DFT results

DFT (r2SCAN) predicts that Ta$_{4}$Nb$_{2}$Mo (Cmmm, No. 65) has an average DOS within approximately ±0.4 eV of the Fermi level of 0.890 states/eV per atom and a mixing energy relative to Ta$_{4}$Nb$_{3}$ and Ta$_{4}$Mo$_{3}$ in the P6/mmm structure of -6.750 meV/atom.

DFT (LDA) predicts that a (001) surface slab of VPd (approx. thickness 12 Å, Ni instead of the outermost Pd) has a theoretical band gap of 0.00 eV.

hybrid DFT (HSE06) gives Rb$_{2}$HOCl(010) (P2$_{1}$/m, No. 11) (4.4 Å thick) a theoretical E$_{g}$^dir of 4.534 eV.

DFT (PBEsol) predicts that germanium-site aluminum in Fe$_{2}$Pt$_{5}$Ge (Pbam, No. 55) (1 out of 4) has an average DOS within approximately ±0.4 eV of the Fermi level of 1.009 states/eV per atom, a total magnetization of the cell of 0.002 Bohr magnetons and a largest on-site spin moment of 3.110 Bohr magnetons.

DFT (LDA) gives SrCaAg(110) (C2/m, No. 12) (4.0 Å thick) an electron work function of 1.72 eV.

DFT (LDA) gives Hf substituting for Al in RuAl2 (Fddd) (1 in 16) (remark: doubtful: it includes the strain energy of another functional's geometry) a substitution energy E$_{sub}$ of 1.50 eV.

hybrid DFT (HSE06) predicts that CaCo$_{4}$As$_{2}$ (P4$_{2}$/mnm, No. 136) has a theoretical band gap of 0.00 eV.

PET-OMat-S (machine-learned potential) gives Ti$_{2}$CoNiSi$_{2}$ (Pmc2$_{1}$, No. 26) a polycrystalline shear wave velocity of 4.026 km/s and a Debye temperature (elastic) of 565.7 K.

PET-OMat-S (machine-learned potential) predicts that Co2AgCu (R3m) has a formation energy of 0.21 eV per atom.

DFT (r2SCAN) predicts that the (100) surface of HfRuNiSi2 (I-4m2) (5.7 Å film) has a specific surface energy of 2.46 J/m².

optB88-vdW predicts that SrPtZn(11-20) (P-6m2, No. 187) (8.6 Å thick) (remark: doubtful: it includes the strain energy of another functional's geometry) has a specific surface energy of 0.97 J/m².

hybrid DFT (HSE06) predicts that SrNiGe$_{2}$(11-20) (R-3m, No. 166) (6.0 Å thick) has an electron work function of 3.44 eV.

vdW-DF gives nitrogen-site carbon (site 3 of 8) in GaAl$_{3}$B$_{4}$N$_{8}$ (Cm, No. 8) (1 out of 16) (remark: doubtful: it includes the strain energy of another functional's geometry) a substitution energy E$_{sub}$ of 4.49 eV.

rev-vdW-DF2 predicts that Ti$_{4}$AuAsN$_{2}$ (P-6m2, No. 187) (remark: doubtful: it includes the strain energy of another functional's geometry) has a formation energy of -1.33 eV per atom.

r2SCAN+SOC predicts that AgCuIn$_{2}$Bi$_{2}$(110) (F222, No. 22) (7.2 Å thick) (remark: doubtful) has an average DOS within approximately ±0.2 eV of the Fermi level of 0.401 states/eV per atom.

hybrid DFT (HSE06) predicts that yttrium-site platinum in B1 yttrium nitride (1 out of 16) (remark: doubtful: it includes the strain energy of another functional's geometry) has a substitution energy E$_{sub}$ of 6.67 eV.

DFT (r2SCAN) gives oxygen-site chlorine (next to 2 Hf and 1 Ti) in hafnium titanate (P-42$_{1}$m, No. 113) (1 out of 16) a theoretical width of the largest electronic gap close to E$_{F}$ of 2.716 eV and a theoretical energy gap between occupied and unoccupied states of 0.000 eV. Measurements on HfTiO4 (orthorhombic, Pbcn) find an optical gap of 3.42 eV (nanostructure, nanocrystalline sputtered film, allowed indirect transition, optical transmission).

r2SCAN-L predicts that a neutral Sc vacancy (site 4 of 4) in Sc9HfAl2 (P4/mmm) (24-atom cell) has an average DOS within approximately ±0.4 eV of the Fermi level of 1.316 states/eV per atom.

TM predicts that LaSc$_{2}$Rh$_{9}$ (C2/m, No. 12) has an average DOS within approximately ±0.4 eV of the Fermi level of 1.006 states/eV per atom.

MACE-MPA-0 (machine-learned potential) predicts that BaCuSe$_{2}$ (P4/nmm, No. 129) has a Hill-averaged shear modulus G$_{H}$ of 13.97 GPa, a Young's modulus (Voigt–Reuss–Hill average) of 37.78 GPa, an elastic constant C$_{11}$ of 63.01 GPa, an elastic constant C$_{12}$ of 44.80 GPa, an elastic constant C$_{13}$ of 23.14 GPa and an elastic constant C$_{33}$ of 75.76 GPa.

r2SCAN-L gives a neutral Cr vacancy in Mo3Cr (Pm-3n) (32-atom cell, Mo-rich) (remark: doubtful: it includes the strain energy of another functional's geometry) a defect formation enthalpy ΔH$_{f}$ of 3.10 eV.

rMS-RPBEl gives Sc$_{5}$ZrN$_{6}$ (C2/m, No. 12) (remark: doubtful: it includes the strain energy of another functional's geometry) a formation energy of -1.81 eV per atom.

BEEF-vdW gives TiMnO$_{4}$ (P2$_{1}$/c, No. 14) a theoretical width of the largest electronic gap close to E$_{F}$ of 0.697 eV and a theoretical energy gap between occupied and unoccupied states of 0.697 eV.

DFT (r2SCAN) gives Ag$_{2}$In$_{2}$Se$_{3}$Te (C2, No. 5) a lattice parameter a of 13.55 Å, a cell length b of 6.212 Å and a c-axis length of 6.280 Å.